Computed values

Task: estimate the transition-state theory on ωB97M-V//r²SCAN+rVV10 result for the reaction [C6H6N]* + ZrCl4 → Cl* + [C6H6N]ZrCl3 at a full inhibitor layer of aniline (bound by aniline + OH* → C6H6N* + H2O; 4.2 per nm²), less one molecule per cell, on amorphous HfO2 surface bearing 6.7 OH groups per nm² (in-plane cell area 1.19 nm², pressure of the gas 10 Pa) (remark: not checked against measurements; from a constrained structure, not a true saddle; in the adsorbed product the ligand only bridges to the surface; one patch of a glass that a learned potential made; the constraint may raise the top; the products lie above the transition state; with estimated vibrations).
Answer: log10 of net reaction events per site per second at 150 °C, disregarding competing reactions -7.1, log10 of net reaction events per site per second at 250 °C, disregarding competing reactions -2.2 and log10 of net reaction events per site per second at 350 °C, disregarding competing reactions 0.4

Task: estimate the transition-state theory on r²SCAN+rVV10 result for GaCl3 adsorbed on a full inhibitor layer of aniline (bound by aniline → C6H6N* + ½ H2; 4.5 per nm²), less one molecule per cell, on pristine TiN(100) (in-plane cell area 1.78 nm², pressure of the gas 10 Pa) (remark: not checked against measurements; with estimated vibrations).
Answer: log10 of the equilibrium fractional coverage by the intact molecule at 250 °C, ignoring reactions 0.0